Simulation summary

Crystal  Symmetry  Case  experimental value  Functional  Remark  Formation energy from the elements [eV per atom]
PdCo7  Fmmm  -  -  vdW-DF-cx  -  0.07
6H-carborundum  -  initialized in the P63mc phase  formation enthalpy = -65.2 kJ/mol, or -0.338 eV/atom (6H, 298 K)  DFT-PBE  -  -0.24
rhombohedral Pb₃AsPO₈  R3m, #160  -  -  rev-vdW-DF2  -  -1.72
orthorhombic ZnCd₂MgSe₄  Imm2, #44  -  -  DFT-r2SCAN  -  -0.94
monoclinic CrNdCaO₄  C2/m, #12  -  -  PBE+U  -  -3.16
rhombohedral Al₂PSb  R3m, #160  -  -  DFT-PBEsol  -  -0.27
trigonal In₃GaAs₂Sb₂  P3m1, #156  -  -  DFT-r2SCAN  -  -0.25
Ga3PAs2  Imm2  -  -  DFT-PBE  -  -0.37
monoclinic ZnMgO₂  C2/m, #12  -  -  DFT (LDA)  -  -2.33
Sr2RuNbO6  P4/mmm  -  -  MACE-MPA-0 (machine-learned potential)  -  -2.48
trigonal Pb₂SbI  P3m1, #156  -  -  DFT-PBE  -  -0.28
rhombohedral Mg₆TeSO₁₂  R3̄, #148  -  -  DFT-PBEsol  -  -2.17
siderite (iron(II) carbonate)  -  ferromagnetic  FeCO3 (R-3c): formation enthalpy = -179.78 kcal/mol, or -1.5592 eV/atom (298 K)  rVV10  doubtful: it includes the strain energy of another functional's geometry  -1.31
Pb4SeS3  Pm-3m  -  -  PET-OMat-S (machine-learned potential)  -  -0.55
tetragonal NiPt₂Fe  P4/mmm, #123  -  -  DFT-PBE  -  -0.22
Y4Te2Se  R-3m  -  -  PET-MAD-S 1.6 (machine-learned potential)  -  -1.43